Simulation summary

With HISS, we obtain for an N dangling bond (backed by two Ga and one Al) near the interface of Si3N4 on the polar faces of Al0.25Ga0.75N (1.0 Å into the Al0.25Ga0.75N from interface 2, the N face, (000-1), of Al0.25Ga0.75N against Si3N4, total charge +1, reaction: N-H + H on an anion → bare N + H2) (remark: one path at one site in one model; the bonds that change differ from those named; the end was held apart, and is no minimum; the H2 is bound to the site; a lower spin state wasn't relaxed; not checked against measurements) a final-state energy E_FS measured from the separated neutral dangling bond, gas-phase H2 and hole at the top of the Al0.25Ga0.75N valence band of -0.92 eV.